Task: estimate the DFT-r2SCAN result for tetragonal YRu2RhB (space group P4/mmm).
Answer: average volume per atom 14.6 A^3/atom

Task: estimate the DFT-r2SCAN result for orthorhombic Ni12ZnB5 (space group Immm).
Answer: average volume per atom 9.1 A^3/atom

Q: What does DFT-r2SCAN give for Zr4Rh12P (space group Im-3m)?
A: The average volume per atom is 15.2 A^3/atom.

Task: estimate the DFT-r2SCAN result for orthorhombic SrLaNi2Ge4 (space group Amm2).
Answer: average volume per atom 19.5 A^3/atom

Task: estimate the DFT-r2SCAN result for monoclinic TiTaNi3 (space group C2/m).
Answer: average volume per atom 13.1 A^3/atom

Task: estimate the r2SCAN+U+rVV10 result for monoclinic MnSn2O2Br2 (space group C2/m).
Answer: average volume per atom 21.4 A^3/atom

Task: estimate the r2SCAN+rVV10 result for monoclinic La4BiSb2Te (space group P2/m).
Answer: average volume per atom 34.9 A^3/atom

Q: What does DFT-r2SCAN give for trigonal Cs2CaZnF6 (space group P-3m1)?
A: The average volume per atom is 20.2 A^3/atom.